At the DFT-r2SCAN level, the (100) surface of La12Ni6Sb (Im-3) (no spin) shows a γ_surf of 0.86 J m⁻². According to DFT-r2SCAN, the Sr₂Ru₃O₁₀(100) surface (C2) has a γ_surf of 0.39 J m⁻². According to DFT-r2SCAN, the (0001) surface of Hf3TaAl2C2 (P3m1) has a γ_surf of 2.08 J m⁻². According to DFT-r2SCAN, the Sr₂SbCl(100) surface (I4₁/amd) has a γ_surf of 0.37 J m⁻². At the DFT-r2SCAN level, the (201̄) surface plane of Mn₃O₅(OH) (Cm) (remark: may be polar) shows a γ_surf of 0.87 J m⁻². At the DFT-r2SCAN level, the NdCu₄Be(101̄0) surface (P6̄m2) shows a γ_surf of 1.39 J m⁻². At the DFT-r2SCAN level, the Li₆ZnGe₂(201̄) surface (C2/m) shows a γ_surf of 0.43 J m⁻². At the DFT-r2SCAN level, the CdGa₄As₄S(302̄) surface (Cm) shows a γ_surf of 0.62 J m⁻². According to DFT-r2SCAN, the (221) surface of TbMn4Si2 (P42/mnm) has a γ_surf of 1.62 J m⁻². At the DFT-r2SCAN level, the Ba₃Sn₅(221) surface (Cmcm) (remark: perhaps lowered by a distortion) shows a γ_surf of 0.49 J m⁻². At the r2SCAN+U level, the LiCrSi₂O₆ pyroxene(110) surface (C2/c) shows a γ_surf of 1.15 J m⁻². At the DFT-r2SCAN level, the Sc₄CoPt(310) surface (I422) shows a γ_surf of 1.45 J m⁻². According to r2SCAN+rVV10, the In₃AlSb₄(210) surface (P4̄3m) has a γ_surf of 0.49 J m⁻². At the DFT-r2SCAN level, the Ag₂CuAsS₄(101) surface (I4̄) shows a γ_surf of 0.30 J m⁻². According to DFT-r2SCAN, the NiRh₃(101̄1) surface (P6₃/mmc) has a γ_surf of 2.42 J m⁻². At the r2SCAN+rVV10 level, the In₂GeTe(110) surface (I4̄2d) shows a γ_surf of 0.56 J m⁻². At the DFT-r2SCAN level, the V₈N(001) surface (P4₂/mnm) shows a γ_surf of 3.06 J m⁻². At the r2SCAN+rVV10 level, the ThRu₂Si₂(105) surface (I4/mmm) shows a γ_surf of 2.16 J m⁻². According to DFT-r2SCAN, the Cd₃Ga₂Te₆(001) surface (C2) has a γ_surf of 0.31 J m⁻². At the DFT-r2SCAN level, the (11-20) surface of Sc2In4O9 (P-3c1) shows a γ_surf of 1.54 J m⁻². At the r2SCAN+rVV10 level, the AgMg₂InSe₄(110) surface (Pmn2₁) shows a γ_surf of 0.47 J m⁻². At the DFT (LDA) level, the Mo₅Cr₁₁(011) surface (Pm) (no spin) shows a γ_surf of 3.29 J m⁻². According to r2SCAN+U, the Ca₂TaMoO₆(110) surface (P2₁/c) has a γ_surf of 1.48 J m⁻². At the DFT-r2SCAN level, the Sc₃GaO(111) surface (Pm3̄m) shows a γ_surf of 1.39 J m⁻². At the DFT-PBEsol level, the Ge₅Te₆(0001) surface (R3̄m) shows a γ_surf of 0.10 J m⁻². At the DFT-r2SCAN level, the ZnSc₂Se₄(111) surface (Fd3̄m) shows a γ_surf of 0.67 J m⁻². According to r2SCAN+U, the KCrO₂(101̄4) surface (R3̄m) has a γ_surf of 0.69 J m⁻². At the DFT-r2SCAN level, the Cr₂TeO₆(110) surface (P4₂/mnm) shows a γ_surf of 1.25 J m⁻². At the r2SCAN+rVV10 level, the LuWN₂(021̄) surface (P1̄) (remark: perhaps lowered by a distortion) shows a γ_surf of 1.67 J m⁻². At the DFT-r2SCAN level, the SnV₂O₆(112̄2) surface (P3̄1m) shows a γ_surf of 0.77 J m⁻². At the r2SCAN+rVV10 level, the LiNO₃(101̄7) surface (R3̄c) shows a γ_surf of 0.40 J m⁻². At the DFT-r2SCAN level, the (114) surface of YAuIn2 (I4/mmm) shows a γ_surf of 0.89 J m⁻².